1. magnesium metaborate (I-4, #82): DFT-r2SCAN modulus of elasticity in shear 101 GPa, Young's modulus 255 GPa
2. Ba4ZrTi3(BO3)8 (R-3c): r2SCAN+rVV10 modulus of elasticity in shear 36 GPa, Young's modulus 98 GPa
3. Mn2VF6 (P-31m, #162): r2SCAN+U modulus of elasticity in shear 34 GPa, Young's modulus 90 GPa
4. NiScGa2S5 (R3m, #160): r2SCAN+rVV10 modulus of elasticity in shear 24 GPa, Young's modulus 61 GPa
5. TeSe2 (Ama2): r2SCAN+rVV10 modulus of elasticity in shear 5 GPa, Young's modulus 12 GPa
6. Be4ZrN4 (I4/m, #87): DFT-r2SCAN modulus of elasticity in shear 149 GPa, Young's modulus 369 GPa
7. KNaBa2S3 (R3m): r2SCAN+rVV10 modulus of elasticity in shear 17 GPa, Young's modulus 42 GPa
8. Mg5Fe3H20 (I-4): DFT-r2SCAN modulus of elasticity in shear 43 GPa, Young's modulus 105 GPa